DFT (PBEsol) predicts that cation-codoped polar orthorhombic ZrO2 containing Si (3.12% of cation sites) and Sn (3.12% of cation sites) (stress-free, one quasi-random Zr30SiSnO64 cell, lowest unconstrained path found for polarization reversal in 32 formula units) (remark: not checked against measurements; the path passes a structure below both polar states) has an activation barrier for ferroelectric switching of 5.1 meV per formula unit.